Formula & System & Theory & Remark & Result \\
\hline
surface reaction CCCCC* → CCC* + C2* on η2 CuAl(001) (Al/Cu termination, b < c < a setting) & - & harmonic transition-state theory on r2SCAN+rVV10//rev-vdW-DF2 & the same calculation in rev-vdW-DF2 missed its lab check on barriers; the barrier may be far too high, as the path may not begin at the reactant's lowest pose & log10 of the forward rate constant in s⁻¹ (200 °C) -2.6; log10 of the forward rate constant in s⁻¹ (300 °C) 0.1; log10 of the forward rate constant in s⁻¹ (400 °C) 2.0; log10 of the backward rate constant in s⁻¹ (300 °C, per site at unit coverages) 7.6 \\
reaction Co(EtCp)2* → Co(EtCp)* + (EtCp)* on Si-terminated CoSi2(111) precovered with 8.1 H per nm² & supercell area of 1.49 nm² & harmonic transition-state theory on RPBE//rev-vdW-DF2 & the layer has a lower arrangement that the search missed; the saddle is mainly another motion than the bond's breaking; may be too fast, as any rise to the separated fragments isn't counted & log10 of the forward rate constant in s⁻¹ (200 °C) -2.5; log10 of the forward rate constant in s⁻¹ (300 °C) 0.4; log10 of the forward rate constant in s⁻¹ (400 °C) 2.4 \\
reaction Ru(CH2CHCHCH2)(PhEt)* → Ru(PhEt)* + CH2CHCHCH2* on Ru(0001) precovered with 7.5 NH per nm² & 1.59 nm² cell, PhEt: ethylbenzene & harmonic transition-state theory on RPBE//rev-vdW-DF2 & an adsorbate's ring lies on the surface, and has nearly left its metal; the layer has a lower arrangement that the search missed; the barrier may be far too high, as the path may not begin at the reactant's lowest pose; a lower path may have been missed; only an estimate, as no saddle converged; may be too fast, as any rise to the separated fragments isn't counted; the reactant is unbound in this method, so this means little & log10 of the forward rate constant in s⁻¹ (200 °C) 3.3; log10 of the forward rate constant in s⁻¹ (300 °C) 5.6; log10 of the forward rate constant in s⁻¹ (400 °C) 7.2 \\
oxygen-assisted abstraction (CH$_{3}$)$_{3}$CNH$_{2}$* + O* → CH$_{3}$C(CH$_{2}$)(CH$_{3}$)NH$_{2}$* + OH* on Mo(110) precovered with 10.7 O per nm² & supercell area of 1.12 nm² & harmonic transition-state theory on r2SCAN+rVV10//rev-vdW-DF2 & the same calculation in rev-vdW-DF2 missed its lab check on clean surfaces' barriers; the layer has a lower arrangement that the search missed; the layer rearranges into a higher form than its reference, and a lower one may exist; may be too fast, as any rise to the separated fragments isn't counted & log10 of the forward rate constant in s⁻¹ (200 °C, per site at unit coverages) -2.5; log10 of the forward rate constant in s⁻¹ (300 °C, per site at unit coverages) 0.1; log10 of the forward rate constant in s⁻¹ (400 °C, per site at unit coverages) 1.9 \\
the reaction N2O* → N2* + O* on Rh(111) precovered with 1.9 (MeCp) per nm² & 1.57 nm² cell & harmonic transition-state theory on r2SCAN+rVV10//rev-vdW-DF2 & the same calculation in rev-vdW-DF2 missed its lab check on clean surfaces' barriers; the slab's lower magnetic state isn't used & log10 of the forward rate constant in s⁻¹ (200 °C) 11.8; log10 of the forward rate constant in s⁻¹ (300 °C) 12.1; log10 of the forward rate constant in s⁻¹ (400 °C) 12.3; log10 of the backward rate constant in s⁻¹ (300 °C, per site at unit coverages) -9.6; log10 of the reaction probability per collision from the gas (300 °C, if the layer doesn't block it) 0.0 \\
the reaction Cu(P(CH3)3)(acac)* → Cu(CH3C(O)CHC(CH2)O)(P(CH3)3)* + H* on Al-terminated θ-CuAl2(001) precovered with 21.9 Cu per nm² & 1.83 nm² cell, acac: acetylacetonate & harmonic transition-state theory on rev-vdW-DF2 & this method missed its lab check on clean surfaces' barriers; the surface itself rearranges; a bond is so stretched that an adsorbate may be little more than its pieces; the layer rearranges into a lower form than its reference; an adsorbed state may be short-lived; it may split as it lands; counts from the reactant's rearranged layer; the top may be too high, as its layer is in a higher form than the reactant's; the layer is metastable; may be too fast, as any rise to the separated fragments isn't counted & log10 of the forward rate constant in s⁻¹ (200 °C) 2.0; log10 of the forward rate constant in s⁻¹ (300 °C) 3.7; log10 of the forward rate constant in s⁻¹ (400 °C) 4.9 \\
CHCHCHC(ads) → CCHCHC(ads) + H(ads) on the Ir(100) surface & - & harmonic transition-state theory on optB88-vdW//rev-vdW-DF2 & the same calculation in rev-vdW-DF2 missed its lab check on barriers & log10 of the forward rate constant in s⁻¹ (200 °C) 8.0; log10 of the forward rate constant in s⁻¹ (300 °C) 8.9; log10 of the forward rate constant in s⁻¹ (400 °C) 9.6; log10 of the backward rate constant in s⁻¹ (300 °C, per site at unit coverages) 6.3 \\
reaction Ta((CH3)3CN)(HN(CH3)2)(N(CH3)2)(NH)* → Ta((CH3)3CN)(N(CH3)2)(NH)* + HN(CH3)2* on N-terminated ε-TaN(10-11) & - & harmonic transition-state theory on rev-vdW-DF2 & this method missed its lab check on barriers; only an estimate, as no saddle converged & log10 of the forward rate constant in s⁻¹ (200 °C) 8.1; log10 of the forward rate constant in s⁻¹ (300 °C) 9.2; log10 of the forward rate constant in s⁻¹ (400 °C) 9.9; log10 of the backward rate constant in s⁻¹ (300 °C, per site at unit coverages) -2.9 \\